First-principles data

| formula | space group | functional | conduction-band effective mass [m0] |
|---|---|---|---|
| La3Au3SbAs2H3 | R3 | mTASK | 0.62 |